Formula  System  Theory  Lowest Wiberg bond order from Zr to Cl  Highest Wiberg bond order from Zr to Cl  Lowest Wiberg bond order from Zr to hydroxide  Highest Wiberg bond order from Zr to hydroxide  Lowest Wiberg bond order from Zr to water  Highest Wiberg bond order from Zr to water
water-solvated [ZrCl2(OH)2(H2O)2] complex  distorted octahedral, singlet  ωB97M-V/SMD//B3LYP-D4 with no outer waters  0.64  0.76  0.91  1.02  0.29  0.31